Calculated properties

Q: What does PBE0-D3(BJ)//ωB97X-D3(BJ) give for the gas-phase dissociative electron attachment e⁻ + Ir(NH2)2 → Ir(NH2)⁻ + NH2 (remark: not checked against measurements)?
A: The thermochemical threshold energy at 0 K is 2.72 eV.

Q: What does B2GP-PLYP-D3(BJ)//ωB97X-D3(BJ) give for the dissociative attachment process e + CHF$_{2}$O → O⁻ + CHF$_{2}$ in the gas phase (parent molecule: difluoromethoxy radical) (remark: not checked against measurements)?
A: The thermochemical threshold energy at 0 K is 2.74 eV.